Computed values

According to HSE06+D3(BJ), VZrHfTe<sub>6</sub> (Cm) (remark: doubtful: it includes the strain energy of another functional's geometry) has a mixing energy relative to Zr<sub>2</sub>VTe<sub>6</sub> and Hf<sub>2</sub>VTe<sub>6</sub> in the C2/m structure of 0.168 meV atom⁻¹.